Calculated properties

Compound	Space group	Theory	Longitudinal wave speed cL in a polycrystal [km/s]	Polycrystalline shear wave velocity [km/s]	Debye temperature from elastic wave velocities [K]
Rh3Cu6In2Sn	C2/m	GGA-PBEsol	5.040	2.608	360.8